Formula, Symmetry, Case, expt., Functional, Remark, Result
diamond cubic Si, Fd-3m, "In on Si's site next to interstitial Si, charge 0, spin 1/2, about Cs symmetry, nucleus: Si with 4 Si at 2.36 to 2.37 Å, 4.72 Å from the atom with the most spin", -, PBEsol on HSE06 geometries, probably depends on the cell's size, spin density integrated over the atom's Voronoi cell 0.019 electrons
CF adsorption complex on an isolated two-dimensional MoS2 single layer, -, "intact molecule, surface coverage 0.72 nm^-2", -, r²SCAN+rVV10, -, net Bader charge of the adsorbate -0.16 e; ΔE_vac on adsorption 0.22 eV; modulus of the adsorbate's Hirshfeld-projected spin magnetic moment 0.63 Bohr magnetons
Pt adatom on pristine freestanding monolayer h-BN, -, -, -, HSE06+rVV10 on r²SCAN+rVV10 geometries, not checked against measurements, cross-layer diffusion barrier starting at the landing site 6.11 eV
Zr(NMe2)4 adsorbed on bare Rh(111), -, "intact molecule, surface coverage 1.01 nm^-2", -, r²SCAN+rVV10, -, net Bader charge of the adsorbate 0.23 e; change in work function on adsorption (ΔΦ) -1.87 eV
an O vacancy near the interface of amorphous Al2O3 on amorphous InGaZn4O7, -, "6.4 Å into the amorphous InGaZn4O7 from interface 1, at a site bonded to 1 Ga + 1 In + 2 Zn", -, HSE, one site in one model; a metastable level; the glass itself may hold the carrier; this method missed its lab check, "(+1/0) charge transition level above the a-InGaZn4O7 VBM 1.79 eV; separation between the amorphous InGaZn4O7 conduction-band edge and the +1/0 trap level, E_C − E_t 0.68 eV; (+1/0) charge transition level above the a-Al2O3 VBM 1.47 eV; separation between the amorphous Al2O3 conduction-band edge and the +1/0 trap level, E_C − E_t 3.97 eV"
"conversion of surface-bound cyclo[C(CH2CH3)(O)CCHCHCH] to cyclo[C(CH2CH3)(O)CCCHCH] by O adatoms, with OH* as co-product, on Ru(10-15)", -, -, -, harmonic transition-state theory on RPBE//rev-vdW-DF2, -, "log10 k_fwd (s⁻¹ per site, unit coverages) at 200 °C -2.6; log10 k_fwd (s⁻¹ per site, unit coverages) at 300 °C 0.2; log10 k_fwd (s⁻¹ per site, unit coverages) at 400 °C 2.2; 300 °C reverse rate constant per site at unit coverages, log10(k/s⁻¹) 0.1"
gas-phase reaction As(OMe)3 + NH3 → As(NH2)(OMe)2 + MeOH, -, -, -, transition-state theory on CCSD(T)//PBE0-D3(BJ), not checked against measurements; the barrier from the reactants' complex may be much higher, log10 k_eff (s⁻¹) per molecule at 100 Pa co-reactant pressure and 200 °C -13.4; log10 k_eff (s⁻¹) per molecule at 100 Pa co-reactant pressure and 300 °C -10.7; log10 k_eff (s⁻¹) per molecule at 100 Pa co-reactant pressure and 400 °C -8.7
Pt(111) with a terrace Cl coverage of 5.6 nm⁻², -, "etch step *PtCl + *Cl → PtCl2(g) (the Pt is an adatom, and takes Cl from the terrace), simulation cell with a 1.07 nm² cross-section parallel to the surface", -, transition-state theory on r²SCAN+rVV10, not checked against measurements; its electronic state is in doubt; the products lie above the transition state; the saddle may be that of another motion, log10 of the rate constant for crossing the barrier (in s⁻¹) at 25 °C 11.2; log10 of the rate constant for crossing the barrier (in s⁻¹) at 250 °C 11.9; log10 of the rate constant for crossing the barrier (in s⁻¹) at 600 °C 12.2
bare AlN(10-10), -, "surface N atom (bonded to H and 3 Al; level with the adsorbate-free surface's top heavy atom) beside reacted H2S (split into SH (on Al) and H (on N)), coverage 1.08 per nm²", -, PBEsol ΔSCF on r²SCAN+rVV10 geometries, "its lab check passed, but had no case like this; other products may be lower", N 1s core-electron binding energy (CEBE) from the adsorbate-free substrate's vacuum level on a scale anchored to one measured line 402.45 eV; N 1s relative binding energy (substrate line set to zero) 1.10 eV
HBr on 1 ML H-capped 4H-SiC(0001) (one H atop each top Si), -, "intact molecule, surface coverage 1.02 nm^-2", -, r²SCAN+rVV10, -, minimum nonbonded H(ads)···H(surf) distance 1.93 Å; maximum change in Br–H bond length upon adsorption 0.006 Å
baddeleyite (ZrO2), -, "F_i defect, total magnetization (μB): 1 for q = 0, 0 for q = -1, metastable minimum for q = 0", -, HISS, "such barriers missed their lab check, and real ones can be far lower", "classical electron capture barrier at charge 0 from the configuration coordinate diagram 1.01 eV; E_b (Marcus), electron capture, q = 0 1.10 eV"
a Si dangling bond (backed by three O) near the interface of SiO2 on Si(110) (model 2), -, 3.5 Å into the amorphous SiO2 from interface 1, -, HSE, one site in one model; one charge is only metastable; this method missed its lab check, "charge transition level above the Si VBM for -1 → 0, at the fixed geometry of the initial charge state 0.68 eV; Franck-Condon shift in the final state of the -1 → 0 charge transition 1.30 eV; mass-weighted displacement ΔQ between charge states 0 and -1 2.1 amu^½ Å"
MgO, Fm-3m, "Ti on Mg's site, in its lowest form at each charge", -, HSE, the supercell may bias an open shell's anisotropy; a doubtful electronic state; not checked against measurements, "change in defect formation energy at -1.5% volumetric strain under hydrostatic deformation, charge state 0 60 meV; change in defect formation energy at +1.5% volumetric strain under hydrostatic deformation, charge state 0 -57 meV; E_f(ε) − E_f(0) for charge state q = 0, biaxial strain ε = -2% in the (001) plane, most favorable orientation 87 meV; E_f(ε) − E_f(0) for charge state q = 0, biaxial strain ε = +2% in the (001) plane, most favorable orientation -103 meV; strain-induced shift in formation energy for the lowest-energy defect orientation, uniaxial stress along [110], -1% strain, q = 0 23 meV; strain-induced shift in formation energy for the lowest-energy defect orientation, uniaxial stress along [110], +1% strain, q = 0 -25 meV"
gaseous ZrCl4(thf)⁻, -, "doublet, anion of: tetrachloro(tetrahydrofuran)zirconium", -, ωB97X-D3(BJ), -, max. bond angle Cl-Zr-O 173 deg
single Mo adatom on the Ta(110) surface alloy with 25 at.% Al in the outermost layer, -, -, -, GGA-PBEsol, the same calculation in r2SCAN+rVV10 missed its lab check on metal adatoms; the added element's arrangement is assumed, "E_ad, free-atom reference (negative for exothermic adsorption) -5.826 eV"
two-atom system of uncharged Ne and Co in free space, -, "CM-frame energies, classical scattering off the repulsive wall of the lowest electronic state found", -, scalar-relativistic PBE0, not checked against measurements, momentum-transport cross section for collisions at 100 eV 2.52 Å²; momentum-transport cross section for collisions at 300 eV 1.40 Å²; momentum-transport cross section for collisions at 1000 eV 0.667 Å²; momentum-transport cross section for collisions at 3000 eV 0.308 Å²
rutile TiO2–SnO2 with (101) superlattice ordering, -, "period of 2 + 1 cation planes, zero-stress cell, P21/c symmetry, axes of the ideal rutile cell, single domain, constant strain, T = 0 K", -, r²SCAN+rVV10 with PBEsol's Born charges and ε∞, this method missed its lab check; the rutile cell can't hold a distortion that may lower it; undoped rutile TiO2 comes out much too soft, "secant permittivity along the layer normal between ±1 MV/cm 30.6; induced polarization P_ind (1 MV/cm, E ⊥ layers) 2.62 μC/cm²; W_st (1 MV/cm, E ⊥ layers) 1.30 J/cm³"
alpha-GaN, -, "Fe_Ga defect, net magnetization 5 μB (q = 0), 4 μB (q = -1)", "GaN (P63mc): defect level below the conduction band = 0.58 eV (for Fe, acceptor, Ga site, trap E3, DLTS activation energy); GaN (wurtzite, P63mc): defect level below the conduction band = 0.7 eV (for Fe, deep acceptor)", DD-r²SCAN, this level is far from its measurements, charge-state transition level (-1/0) referenced to the VBM 3.07 eV; charge-state transition level (-1/0) under the CBM 0.62 eV
aqueous Si-N bond-breaking etch reaction between two HF molecules and the Si(OH)3-N(SiH3)2 cluster model of SiN_x, -, "microsolvated by 3 additional H2O, c(preassociated etchant) = 1 mol/L, associative path", -, PBE0-D3(BJ)/SMD//B3LYP-D4, this method missed its lab check; ωB97M-V's Si-N barriers are far below those from measured etch rates, activation free energy at 25 °C (largest rise from the reactants or any earlier minimum) 66.8 kJ/mol; common logarithm of the transition-state theory (TST) rate per bond per second with 1 molar pre-associated etchant at 25 °C 1.1
layered hexagonal (held flat) ZnO with Li on 8.33% of the cation sites and Ga on 8.33% of the cation sites, -, "stress-free, one quasi-random Zn40Li4Ga4O48 cell", -, r²SCAN+rVV10, -, mean Bader net atomic charge on zinc 1.31 e; mean Bader net atomic charge on lithium 0.90 e; mean Bader net atomic charge on gallium 1.95 e; mean Bader net atomic charge on oxygen -1.33 e
a-InGaZnO4 (cooling rate 270 K/ps), -, "O atom (bonded to 2 Ga and 1 Zn; 2.55 Å from the defect) at an O vacancy holding one H (charge +1; as H on metal; the missing O was bonded to 2 In, 1 Ga and 1 Zn; nearest metals In at 2.0 Å, Zn at 2.2 Å, In at 2.8 Å, Ga at 3.3 Å and Ga at 3.5 Å)", -, r²SCAN, such values missed their lab check; a learned potential made the glass; includes a lasting rearrangement of the glass, ¹⁷O C_Q 4.72 MHz; electric-field-gradient (EFG) asymmetry η 0.26
"In-Ga-Zn oxide (amorphous, 2:2:1 metal atomic ratio)", -, "Ga atom (bonded to 4 O; 3.78 Å from the defect) at interstitial H (charge -1; as H on metal; nearest metals Zn at 1.6 Å, In at 2.3 Å, In at 2.6 Å, Ga at 3.4 Å and In at 3.6 Å)", -, HSE06 on r²SCAN geometries, such values missed their lab check; a learned potential made the glass; usually not the lowest form at this charge, C_Q (e²qQ/h) of ⁷¹Ga 17.2 MHz
a-HfO2 (F coverage: 6.7 nm⁻²), -, "reaction F* + BuSH → SBu* + HF (BuSH = butanethiol), cell footprint 1.19 nm²", -, r²SCAN+rVV10, one patch of a glass that a learned potential made; the slab has a lower form, Bader charge on the reacting Hf atom in the transition state 2.77 e; Bader charge on the reacting F atom in the transition state -0.74 e; Bader charge on the reacting S atom in the transition state -0.66 e; Bader charge on the reacting H atom in the transition state 0.74 e
gaseous Ni(CO)2(N2)⁻, -, "doublet, anion of: dicarbonyl(dinitrogen)nickel", -, ωB97X-D3(BJ), -, Hirshfeld charge on Ni -0.21 e; Hirshfeld charge on each CO ligand -0.29 e; Hirshfeld charge on the dinitrogen ligand -0.20 e; Ni Hirshfeld spin population 0.11; Hirshfeld spin per CO 0.30; Hirshfeld spin population on the dinitrogen ligand 0.28
nickel vacancy in amorphous Ni60Nb40, -, site average, -, PBEsol on r²SCAN geometries, not checked against measurements; a learned potential made the glass; only 2 sites gave a value; sites were chosen for an easy hop of the host's atom, E_f (vs. bulk Ni) 1.88 eV
alpha-quartz SiO2, #154, "(P_Si + H_i) complex, charge -1, spin 1/2, about C1 symmetry, nucleus: O with 2 Si at 1.61 Å, 3.78 Å from the atom with the most spin", -, r²SCAN on HSE06 geometries, this charge is never the stable one, nuclear quadrupole coupling constant of ¹⁷O -5.21 MHz; spin density integrated over the atom's Voronoi cell 0.015 electrons
reaction Ir(EtCp)(CO)* → Ir(EtCp)* + CO* on Ir(111), -, -, -, RPBE//rev-vdW-DF2, this method puts whole depositions too far uphill, "reaction energy E_rxn, non-interacting separate adsorbates -0.48 eV"
reaction Ru(tmm)(CO)3(g) + 20/3 [Al(CH3)2Cl]2(g) + 4/3 H2(g) → RuAl2(s) + 14/3 AlH(CH3)2(g) + 20/3 Al(CH3)Cl2(g) + 2 C2H2(g) + 3 CO(g) + 32/3 CH3(g), -, tmm: trimethylenemethane, -, RPBE//rev-vdW-DF2, "this method missed its lab check, putting depositions too far uphill", E_elec(products) − E_elec(reactants) 31.55 eV; reaction free energy at 200 °C with each gas at 1 bar 15.74 eV; reaction free energy at 300 °C with each gas at 1 bar 12.88 eV; reaction free energy at 400 °C with each gas at 1 bar 10.05 eV
bond scission of adsorbed CH3CHCHCCH that gives CH3CCHCCH* and H* on molybdenum (321), -, -, -, harmonic transition-state theory on optB88-vdW//rev-vdW-DF2, the same calculation in rev-vdW-DF2 missed its lab check on barriers, "log10 k_fwd (s⁻¹) at 200 °C 9.8; log10 k_fwd (s⁻¹) at 300 °C 10.4; log10 k_fwd (s⁻¹) at 400 °C 10.9; 300 °C reverse rate constant per site at unit coverages, log10(k/s⁻¹) 3.0; log10 of the reactive sticking coefficient at 300 °C 0.0"
gaseous Mo(C2H4)(CO), -, name: carbonyl(ethylene)molybdenum, -, ωB97M-V//ωB97X-D3(BJ), a ground state's spin is unsure, multiplicity of the electronic ground state 5
Al–Cl bond cleavage in Al(acac)Cl* giving Al(acac)* + Cl* on CoAl(110) with Al/Co termination, -, acac: acetylacetonate, -, rev-vdW-DF2, this method missed its lab check; the program warned about an electronic state, barrier height from the adsorbed reactant to the transition state 0.45 eV
amorphous In-Zn mixed oxide with a molar In-to-Zn ratio of 1:3, -, "O atom (bonded to 1 In and 3 Zn; 2.85 Å from the defect) at an O vacancy holding one H (charge -1; as H on metal; the missing O was bonded to 4 Zn; nearest metals Zn at 1.3 Å, Zn at 1.7 Å, Zn at 1.7 Å, Zn at 2.8 Å and In at 3.3 Å)", -, HSE06 on r²SCAN geometries, "such values missed their lab check; a learned potential made the glass; it may ionize in a larger cell; metals trap two of the electrons, and in HSE06 such forms are almost never as stable as charge +1; includes a lasting rearrangement of the glass", ¹⁷O C_Q 2.44 MHz